First-principles data

* non-crystalline Ga-Zn oxide of metal composition Ga:Zn = 1:2, Ga atom (bonded to 4 O; 3.86 Å from the defect) at an O vacancy holding one H (charge +1; as H on metal; the missing O was bonded to 2 Ga and 1 Zn; nearest metals Ga at 2.1 Å, Zn at 2.3 Å, Ga at 2.4 Å, Ga at 3.0 Å and Zn at 3.2 Å): DFT (r2SCAN) (remark: not checked against measurements; a learned potential made the glass; includes a lasting rearrangement of the glass; without the cell's charged background, about 0.2 eV higher per unit of positive charge; with the core hole its sign may differ) initial-state Ga 1s core-level binding energy shift relative to the Ga average in the defect-free film 0.52 eV, initial-state Ga 1s core-level binding energy shift relative to the same atom in the defect-free structure 0.26 eV
* GaP (F$\bar{4}$3m), recoiling P atom, 4-fold coordinated by Ga, 144 atoms in the cell, 0 K, knock-on direction ≈3° from [$\bar{1}$$\bar{1}$$\bar{1}$] and 3° from an outward bond vector, Ga atom 2.4 Å ahead and 0.1 Å off that line: r²SCAN molecular dynamics (remark: the pseudopotentials are a few % off in the closest collision) peak kinetic energy of the most energetic secondary recoil for a primary recoil of 13.1 eV 7.8 eV, peak kinetic energy of the most energetic secondary recoil for a primary recoil of 14.3 eV 8.7 eV